formula & case & functional & remark & in-plane ⟨Y2D⟩ [N/m] \\
\hline
InGaTe2 & free-standing 2D crystal & r2SCAN meta-GGA & - & 52.02 \\
GeSb2Te4 & free-standing 2D crystal & PET-OMat-S (machine-learned potential) & - & 55.20 \\
ZrS2 & sheet & DFT (PBE) & - & 72.57 \\
PtSe2 & free-standing 2D crystal & DFT (PBE) & doubtful: the result may have an error that comes from the set-up or the analysis & 53.59 \\